Simulation summary

Calculations on gaseous In(iPr)3 (name: triisopropylindium) with ωB97M-V without VV10//ωB97X-D3(BJ) yield a molecular dipole moment of 0.46 D. Calculations on the iron–iodine neutral-atom pair in isolation (for the lowest state found, signed by the polarity of the iodine end) with scalar-relativistic r2SCAN yield a dipole at 2.2 Å internuclear separation of -3.40 D. Calculations on gaseous Co(MeCp)(CO) (name: carbonyl(methylcyclopentadienyl)cobalt) with ωB97M-V without VV10//ωB97X-D3(BJ) yield a molecular dipole moment of 0.67 D. Calculations on gaseous SbH2Me (name: dihydrido(methyl)antimony) with ωB97M-V without VV10//ωB97X-D3(BJ) yield a molecular dipole moment of 0.72 D. With scalar-relativistic r2SCAN, we obtain for an isolated pair of neutral Ca and Ga atoms (lowest electronic state found, positive if the Ga end is positive) a dipole at 0.2 Å internuclear separation of 0.65 D, a dipole at 0.25 Å internuclear separation of 0.08 D, a dipole at 0.3 Å internuclear separation of -1.28 D, a dipole at 0.35 Å internuclear separation of -3.12 D, a dipole at 0.4 Å internuclear separation of -4.53 D and a dipole at 0.45 Å internuclear separation of -6.13 D. Calculations on gaseous Sc(SiClF2)Cl2 with ωB97X-D3(BJ) yield a molecular dipole moment of 0.67 D. Calculations on gaseous InMe2(NHtBu) (name: (tert-butylamido)dimethylindium) with ωB97M-V without VV10//ωB97X-D3(BJ) yield a molecular dipole moment of 0.33 D. Calculations on gaseous ZnEt(iPr) (name: ethyl(isopropyl)zinc) with ωB97M-V without VV10//ωB97X-D3(BJ) yield a molecular dipole moment of 0.30 D. With scalar-relativistic r2SCAN, we obtain for the magnesium–silver neutral-atom pair in isolation (for the lowest state found, signed by the polarity of the silver end) a dipole at 1.1 Å internuclear separation of 0.00 D, a dipole at 1.2 Å internuclear separation of -0.51 D, a dipole at 1.3 Å internuclear separation of -0.54 D, a dipole at 1.4 Å internuclear separation of -0.51 D, a dipole at 1.5 Å internuclear separation of -0.49 D and a dipole at 1.6 Å internuclear separation of -0.48 D. Calculations on gaseous PH(SiH3) (name: hydrido(silyl)phosphorus) with ωB97M-V without VV10//ωB97X-D3(BJ) yield a molecular dipole moment of 0.51 D. With ωB97M-V without VV10//ωB97X-D3(BJ), we obtain for gaseous Ta(NtBu)(NEtMe)3 (name: (tert-butylimido)tris(ethylmethylamido)tantalum (TBTEMT)) a molecular dipole moment of 1.54 D. Calculations on gaseous Ir(HCOO)(CO)4 with ωB97X-D3(BJ) yield a molecular dipole moment of 2.79 D. Calculations on gaseous AlHBr (name: bromohydridoaluminium) with ωB97M-V without VV10//ωB97X-D3(BJ) yield a molecular dipole moment of 1.65 D. With PBE0-D3(BJ), we obtain for gaseous W(NtBu)2(NEtMe)2 a dipole moment μ of 0.54 D, a highest occupied molecular orbital eigenvalue, ε_HOMO of -5.61 eV, a theoretical ΔE_HOMO-LUMO of 5.33 eV, an E_ZPVE of 1244.4 kJ mol⁻¹, a standard-state entropy at 298 K of 741 J/(mol K) and a harmonic wavenumber of the strongest infrared band of 1303 cm^-1. Calculations on gaseous [Zn(NEtMe)2]2 with PBE0-D3(BJ) yield a dipole moment μ of 0.00 D, a highest occupied molecular orbital eigenvalue, ε_HOMO of -5.27 eV, a theoretical ΔE_HOMO-LUMO of 5.02 eV, an E_ZPVE of 1158.2 kJ mol⁻¹, a standard-state entropy at 298 K of 730 J/(mol K) and a harmonic wavenumber of the strongest infrared band of 2936 cm^-1. Calculations on gaseous AlMe(OH2) (name: aqua(methyl)aluminium) with ωB97M-V without VV10//ωB97X-D3(BJ) yield a molecular dipole moment of 4.05 D. With scalar-relativistic r2SCAN, we obtain for the sulfur–cobalt neutral-atom pair in isolation (for the lowest state found, signed by the polarity of the cobalt end) a dipole at 1.1 Å internuclear separation of 0.86 D, a dipole at 1.2 Å internuclear separation of 1.28 D, a dipole at 1.3 Å internuclear separation of 1.66 D, a dipole at 1.4 Å internuclear separation of 2.03 D, a dipole at 1.5 Å internuclear separation of 2.38 D and a dipole at 1.6 Å internuclear separation of 2.77 D. With scalar-relativistic r2SCAN, we obtain for the rubidium–iodine neutral-atom pair in isolation (for the lowest state found, signed by the polarity of the iodine end) a dipole at 0.7 Å internuclear separation of -2.28 D, a dipole at 0.8 Å internuclear separation of -1.89 D, a dipole at 0.9 Å internuclear separation of -1.88 D, a dipole at 1 Å internuclear separation of -2.04 D, a dipole at 1.1 Å internuclear separation of -2.10 D and a dipole at 1.2 Å internuclear separation of 0.17 D. Calculations on the helium–calcium neutral-atom pair in isolation (for the lowest state found, signed by the polarity of the calcium end) with scalar-relativistic r2SCAN yield a dipole at 0.25 Å internuclear separation of 0.49 D, a dipole at 0.3 Å internuclear separation of 0.43 D, a dipole at 0.35 Å internuclear separation of 0.42 D, a dipole at 0.4 Å internuclear separation of 0.51 D, a dipole at 0.45 Å internuclear separation of 0.70 D and a dipole at 0.5 Å internuclear separation of 0.95 D. With ωB97X-D3(BJ), we obtain for gaseous Hf(OSiH2OSiH2OH)I3 a molecular dipole moment of 4.80 D. Calculations on gaseous Pd(C8H5F3NO)2 (C8H5F3NO has SMILES [O-]C(=Cc1ccccn1)C(F)(F)F) (from the crystal with space group P-1, 2 formula units per primitive cell) with rev-vdW-DF2 yield a molecular dipole moment of 0.00 D, an average length of the Pd–O bonds of 1.988 Å and an average length of the Pd–N bonds of 2.063 Å. With ωB97X-D3(BJ), we obtain for gaseous MoOCl3F a molecular dipole moment of 0.48 D. With scalar-relativistic r2SCAN, we obtain for the aluminum–selenium neutral-atom pair in isolation (for the lowest state found, signed by the polarity of the selenium end) (remark: the basis may hold a barely bound electron too tightly) a dipole at 0.6 Å internuclear separation of 2.28 D. Calculations on gaseous WCl3 (name: tungsten trichloride) with ωB97M-V without VV10//ωB97X-D3(BJ) yield a molecular dipole moment of 0.00 D. Calculations on gaseous Rh(acac)(C2H4) (name: (acetylacetonato)(ethylene)rhodium) with ωB97M-V without VV10//ωB97X-D3(BJ) yield a molecular dipole moment of 1.58 D. With ωB97X-D3(BJ), we obtain for gaseous Rh(CH3)(CO)2 a molecular dipole moment of 1.85 D. With scalar-relativistic r2SCAN, we obtain for the tellurium–xenon neutral-atom pair in isolation (for the lowest state found, signed by the polarity of the xenon end) a dipole at 0.8 Å internuclear separation of -0.70 D, a dipole at 0.9 Å internuclear separation of 0.38 D, a dipole at 1 Å internuclear separation of 0.98 D, a dipole at 1.1 Å internuclear separation of 1.66 D, a dipole at 1.2 Å internuclear separation of 2.14 D and a dipole at 1.3 Å internuclear separation of 2.42 D. Calculations on the indium–iodine neutral-atom pair in isolation (for the lowest state found, signed by the polarity of the iodine end) with scalar-relativistic r2SCAN yield a dipole at 0.8 Å internuclear separation of -0.59 D, a dipole at 0.9 Å internuclear separation of 0.10 D, a dipole at 1 Å internuclear separation of 1.45 D, a dipole at 1.1 Å internuclear separation of 2.15 D, a dipole at 1.2 Å internuclear separation of 2.44 D and a dipole at 1.3 Å internuclear separation of 2.54 D. With rev-vdW-DF2, we obtain for gaseous Cr(C8H10)(CO)3 (C8H10 has SMILES Cc1cccc(C)c1) (from the crystal with space group P21/m, 2 formula units per primitive cell) a molecular dipole moment of 6.31 D and an average length of the Cr–C bonds of 2.086 Å. Calculations on gaseous Al(O)H (name: hydridooxoaluminium) with ωB97M-V without VV10//ωB97X-D3(BJ) yield a molecular dipole moment of 5.00 D. Calculations on gaseous TeO2F2 (name: difluorodioxotellurium) with ωB97M-V without VV10//ωB97X-D3(BJ) yield a molecular dipole moment of 0.41 D. Calculations on the xenon–osmium neutral-atom pair in isolation (for the lowest state found, signed by the polarity of the osmium end) with scalar-relativistic r2SCAN yield a dipole at 2.6 Å internuclear separation of -3.10 D, a dipole at 2.8 Å internuclear separation of -2.69 D, a dipole at 3 Å internuclear separation of -2.23 D and a dipole at 3.25 Å internuclear separation of -1.67 D.